Computed values

compound  symmetry  system  theory  remark  result  measured
PtCoOSe  R3m  (11-20) facet, 6.1 Å thin film  DFT-PBEsol  -  ionization potential (IP) 5.00 eV  -
WP  P-6m2  (11-20) surface, 9.6 Å film  DFT-PBEsol  -  mean distance to the closest neighbouring atom 2.420 angstrom; geometric slab thickness excluding atomic radii 8.470 angstrom; closest atom–atom distance 2.364 angstrom  -
MoNi  P4/nmm  (101) facet, 10.9 Å thin film  DFT-r2SCAN  doubtful: it includes the strain energy of another functional's geometry  surface energy σ 2.80 J/m2  -
TaNiSi2  Pmn21  -  DFT-PBEsol  -  electronic density of states near the Fermi level (within about 0.2 eV) 0.525 states/eV per atom  -
SrPd2As2  P4/nmm  (100) facet, 6.7 Å thin film  DFT-PBE  -  electronic density of states near the Fermi level (within about 0.2 eV) 0.741 states/eV per atom  -
CuAsS  -  slab cut parallel to the (001) plane, ~11 Å thick  DFT-HSE06  -  calculated band-gap energy 0.00 eV  -
AuAsP2Se7  C2  two-dimensional crystal, layer count 1  PBE+D3(BJ)  doubtful  ionization potential (IP) 4.86 eV  -
CuInSn2P4  I-4  neutral antisite tin on the copper sublattice, 32-atom supercell, elemental reference states  PET-OMat-S+D3(BJ) (machine-learned potential)  -  formation energy 2.02 eV  -
GaSbP6  R3m  (11-20) facet, 18.2 Å thin film  PET-OMAD-S (machine-learned potential)  -  surface energy σ 0.38 J/m2  -
NbAs  I41md  (100) surface, 6.9 Å film  PET-MAD-S 1.6 (machine-learned potential)  -  surface energy σ 2.36 J/m2  -
ScInAl2N4  Pm  neutral nitrogen vacancy (next to 1 Al, 2 In and 1 Sc), 32-atom supercell, elemental reference states  PET-OMat-S (machine-learned potential)  -  formation energy 1.80 eV  -
Al2CS  P3m1  (11-20) facet, 3.5 Å thin film  HSE06@PBE  -  conduction band minimum below the vacuum level 3.12 eV  -
ordered GaP0.5As0.5  P3m1  (11-20) facet, 5.9 Å thin film  MACE-MPA-0 (machine-learned potential)  -  surface energy σ 0.57 J/m2  -
Hf2RuNi  P4/mmm  (110) facet, 8.9 Å thin film  PET-OMat-S (machine-learned potential)  -  surface energy σ 1.65 J/m2  -
2H-SnS2  P-3m1  two-dimensional crystal, 3-layer-thick film  DFT-r2SCAN  -  ionization potential (IP) 6.98 eV  SnS2 (P-3m1): ionisation energy 6.44 eV (single crystal, 300 K, slight surface contamination, possible band bending, XPS)
CuO  P42/mmc  (101) facet, 10.3 Å thin film  PBE+D3(BJ)  doubtful: it includes the strain energy of another functional's geometry  surface energy σ 0.98 J/m2  -